| Compound | Space group | Method | Result |
|---|---|---|---|
| Cd2TeS | P-4m2 | DFT-r2SCAN | Eg (r2SCAN, no SOC) 0.96 eV |
| Y3Al3Ge2 | Cmcm, No. 63 | DFT-r2SCAN | N(EF) 0.39 per eV per atom |
| Bi2SnS4 | C2/m, No. 12 | r2SCAN+rVV10 | electron mass parallel to the b-axis 0.20 m_e; electron effective mass me* at 6° from the (001) normal 0.32 m_e; electron effective mass at 6° from the a axis 0.75 m_e |
| NiZnGe | P4/nmm | DFT-r2SCAN | avg. Bader charge (Ni) -0.22 e; avg. Bader charge (Zn) 0.37 e; avg. Bader charge (Ge) -0.15 e |
| Hf4MnIn3 | P4/mmm | DFT-r2SCAN | avg. Bader charge (Hf) 0.78 e; avg. Bader charge (Mn) -0.70 e; avg. Bader charge (In) -0.81 e |
| Sn3I4Br2 | P-3m1, No. 164 | r2SCAN+rVV10 | ab-plane hole mass 2.4 m_e; mh* along c 14 m_e |
| Ni(NO3)2·6H2O | P-1 | r2SCAN+U+rVV10 | separation of the two highest valence bands in the VBM spin channel 0.01 eV |
| Zr2O | P-31m, No. 162 | DFT-r2SCAN | ε″ (interband, 3 eV) 15; ε″ (interband, 5 eV) 8.5 |
| KPuO2 | P63/mmc | DFT-r2SCAN | E_f -2.71 eV atom⁻¹ |
| CoVTe2 | P21/c, No. 14 | r2SCAN+rVV10 | DOS(EF) (with SOC) 0.26 per eV per atom |
| ScVNi2Sn2 | Pmn21, No. 31 | DFT-r2SCAN | atomic volume 17.5 Å³ per atom |
| ErTi2Ga4 | I4/mmm, No. 139 | DFT-r2SCAN | avg. Bader charge (Er) 1.49 e; avg. Bader charge (Ti) 1.04 e; avg. Bader charge (Ga) -0.89 e |